First-principles data

Ru at the Σ7 (321)[-111] symmetric tilt grain boundary in fcc Cu, substituting for Cu 3.0 Å from the boundary plane, one solute atom per 0.96 nm² | r2SCAN meta-GGA (remark: this method missed its lab check) | energy change on moving the solute from a substitutional site in bulk Cu to the segregation site: -0.09 eV